CeSn3O8 (Pm-3m)
functional: MACE-MPA-0 (machine-learned potential)
remark: doubtful: the cell is unstable against strain in DFT
shear modulus (Hill average): 43.81 GPa
Young's modulus (Hill average): 121.0 GPa
Poisson's ratio (Hill average): 0.381

K5AuI4 (I4/mmm)
functional: PBEsol
shear modulus (Hill average): 5.97 GPa
Young's modulus (Hill average): 15.41 GPa
elastic constant C11: 19.98 GPa
elastic constant C12: 13.39 GPa
elastic constant C13: 3.32 GPa

TiAl$_{7}$ (#225)
functional: EAM (force field)
shear modulus (Hill average): 22.72 GPa
Young's modulus (Hill average): 60.88 GPa
elastic constant C11: 87.57 GPa
elastic constant C12: 51.37 GPa
elastic constant C44: 26.44 GPa
Poisson's ratio (Hill average): 0.340

PrTeF (#129)
functional: SevenNet-l3i5 (machine-learned potential)
shear modulus (Hill average): 31.29 GPa
Young's modulus (Hill average): 82.30 GPa
elastic constant C11: 119.6 GPa
elastic constant C12: 67.55 GPa
elastic constant C13: 56.62 GPa
elastic constant C33: 84.03 GPa

BaNiSn2Ge (I4mm)
functional: MACE-MPA-0 (machine-learned potential)
shear modulus (Hill average): 29.70 GPa
Young's modulus (Hill average): 76.31 GPa
elastic constant C11: 100.2 GPa
elastic constant C12: 37.20 GPa
elastic constant C13: 39.94 GPa
elastic constant C33: 97.10 GPa

CuSnBi (#216)
functional: PET-OMat-S (machine-learned potential)
shear modulus (Hill average): 5.90 GPa
Young's modulus (Hill average): 17.11 GPa
elastic constant C11: 92.35 GPa
elastic constant C12: 38.25 GPa
elastic constant C44: 0.44 GPa
Poisson's ratio (Hill average): 0.449

Mo$_{3}$Rh$_{5}$ (#38)
functional: PET-MAD-S 1.6 (machine-learned potential)
shear modulus (Hill average): 112.3 GPa
Young's modulus (Hill average): 289.6 GPa
Poisson's ratio (Hill average): 0.290
longitudinal speed of sound in a polycrystal: 5.705 km/s
transverse speed of sound in a polycrystal: 3.104 km/s
elastic Debye temperature: 424.8 K

Li$_{3}$Nb$_{3}$FeOs$_{2}$Sn$_{3}$ (#44)
functional: PBEsol
shear modulus (Hill average): 80.18 GPa
Young's modulus (Hill average): 208.1 GPa
highest zone-centre vibration of the computed cell: 446.3 cm⁻¹
energy of mixing from LiNbFeSn and LiNbOsSn in the F-43m structure: 4.207 meV/atom
Poisson's ratio (Hill average): 0.298
longitudinal speed of sound in a polycrystal: 5.277 km/s

AlIn$_{3}$GeO$_{8}$ (#8)
functional: MACE-MPA-0+D3(BJ) (machine-learned potential)
shear modulus (Hill average): 48.60 GPa
Young's modulus (Hill average): 126.3 GPa
Poisson's ratio (Hill average): 0.299
longitudinal speed of sound in a polycrystal: 5.363 km/s
transverse speed of sound in a polycrystal: 2.872 km/s
elastic Debye temperature: 412.6 K

MnReRh$_{4}$Al$_{6}$ (#139)
functional: PET-OMat-S (machine-learned potential)
shear modulus (Hill average): 93.89 GPa
Young's modulus (Hill average): 240.1 GPa
highest zone-centre vibration of the computed cell: 377.7 cm⁻¹
energy of mixing from MnRh2Al3 and ReRh2Al3 in the P4/mmm structure: -20.28 meV/atom
Poisson's ratio (Hill average): 0.278
longitudinal speed of sound in a polycrystal: 6.088 km/s

InGa$_{3}$P$_{3}$Bi (#160)
functional: MACE-MPA-0 (machine-learned potential)
remark: doubtful: the cell is unstable against strain in DFT
shear modulus (Hill average): 14.16 GPa
Young's modulus (Hill average): 39.05 GPa
elastic constant C11: 90.15 GPa
elastic constant C12: 40.22 GPa
elastic constant C13: 40.41 GPa
elastic constant C33: 67.20 GPa

Mg$_{4}$BiPN$_{6}$ (#8)
functional: PET-OMat-S+D3(BJ) (machine-learned potential)
shear modulus (Hill average): 66.87 GPa
Young's modulus (Hill average): 170.2 GPa
Poisson's ratio (Hill average): 0.272
longitudinal speed of sound in a polycrystal: 6.802 km/s
transverse speed of sound in a polycrystal: 3.804 km/s
elastic Debye temperature: 541.6 K

Al$_{4}$NP$_{2}$Sb (#115)
functional: SevenNet-l3i5 (machine-learned potential)
shear modulus (Hill average): 30.31 GPa
Young's modulus (Hill average): 80.47 GPa
elastic constant C11: 120.4 GPa
elastic constant C12: 52.50 GPa
elastic constant C13: 65.13 GPa
elastic constant C33: 94.60 GPa

B$_{5}$P$_{3}$Sb$_{2}$ (#160)
functional: PET-MAD-S 1.6 (machine-learned potential)
shear modulus (Hill average): 114.7 GPa
Young's modulus (Hill average): 270.6 GPa
elastic constant C11: 301.9 GPa
elastic constant C12: 65.53 GPa
elastic constant C13: 45.49 GPa
elastic constant C33: 351.1 GPa

Ag$_{2}$ScGaSSe$_{3}$ (#1)
functional: PET-OMat-S (machine-learned potential)
shear modulus (Hill average): 11.68 GPa
Young's modulus (Hill average): 32.49 GPa
highest zone-centre vibration of the computed cell: 329.6 cm⁻¹
energy of mixing from Ag2Ga2SSe3 and Ag2Sc2SSe3 in the C2 structure: 8.090 meV/atom
Poisson's ratio (Hill average): 0.391
longitudinal speed of sound in a polycrystal: 3.693 km/s

TiSiC2 (P3m1)
functional: PET-MAD-S 1.6 (machine-learned potential)
shear modulus (Hill average): 96.81 GPa
Young's modulus (Hill average): 247.8 GPa
elastic constant C11: 353.6 GPa
elastic constant C12: 127.6 GPa
elastic constant C13: 127.2 GPa
elastic constant C33: 243.1 GPa

zircon-type ScVO4 (I41/amd)
functional: r²SCAN
shear modulus (Hill average): 51.97 GPa
Young's modulus (Hill average): 141.0 GPa
elastic constant C11: 279.9 GPa
elastic constant C12: 84.31 GPa
elastic constant C13: 110.0 GPa
elastic constant C33: 316.2 GPa

Cd$_{2}$Be$_{3}$S$_{3}$Se$_{2}$ (#160)
functional: PET-MAD-S 1.6 (machine-learned potential)
shear modulus (Hill average): 31.69 GPa
Young's modulus (Hill average): 82.14 GPa
elastic constant C11: 100.6 GPa
elastic constant C12: 40.93 GPa
elastic constant C13: 41.71 GPa
elastic constant C33: 169.2 GPa

KBe$_{4}$As$_{3}$ (#123)
functional: MACE-MPA-0+D3(BJ) (machine-learned potential)
shear modulus (Hill average): 35.72 GPa
Young's modulus (Hill average): 90.79 GPa
elastic constant C11: 139.0 GPa
elastic constant C12: 15.93 GPa
elastic constant C13: 41.90 GPa
elastic constant C33: 116.8 GPa

Cd2AgGaTe4 (I-42m)
functional: PET-OMAD-S (machine-learned potential)
shear modulus (Hill average): 16.15 GPa
Young's modulus (Hill average): 43.14 GPa
elastic constant C11: 57.78 GPa
elastic constant C12: 37.08 GPa
elastic constant C13: 36.84 GPa
elastic constant C33: 56.14 GPa

WPd$_{3}$Cu$_{2}$ (#123)
functional: PET-OMAD-S (machine-learned potential)
shear modulus (Hill average): 78.10 GPa
Young's modulus (Hill average): 206.6 GPa
elastic constant C11: 305.0 GPa
elastic constant C12: 123.8 GPa
elastic constant C13: 166.4 GPa
elastic constant C33: 231.1 GPa

KLi2P (R3m)
functional: PET-OMat-S (machine-learned potential)
shear modulus (Hill average): 13.39 GPa
Young's modulus (Hill average): 33.27 GPa
elastic constant C11: 76.22 GPa
elastic constant C12: 6.62 GPa
elastic constant C13: -1.47 GPa
elastic constant C33: 43.68 GPa

wolframite-type ScNbO4 (P2/c)
functional: PET-OMAD-S (machine-learned potential)
shear modulus (Hill average): 60.74 GPa
Young's modulus (Hill average): 162.4 GPa
highest zone-centre vibration of the computed cell: 794.3 cm⁻¹
Poisson's ratio (Hill average): 0.337
longitudinal speed of sound in a polycrystal: 7.130 km/s
transverse speed of sound in a polycrystal: 3.538 km/s

ordered HgSe$_{0.75}$Te$_{0.25}$ (#160)
functional: BEEF-vdW
shear modulus (Hill average): 10.86 GPa
Young's modulus (Hill average): 29.48 GPa
elastic constant C11: 52.73 GPa
elastic constant C12: 26.94 GPa
elastic constant C13: 23.33 GPa
elastic constant C33: 57.58 GPa